* Sc4MoIr3 (I4/mmm): MS1 density of states within about 0.2 eV of the Fermi level 0.701 states/eV per atom
* Ta₂FeSi₂ (P4/mbm, no. 127): r²SCAN elastic constant C44 136.9 GPa, Poisson's ratio (Hill average) 0.264, longitudinal speed of sound in a polycrystal 6.003 km/s, transverse speed of sound in a polycrystal 3.401 km/s, elastic Debye temperature 466.2 K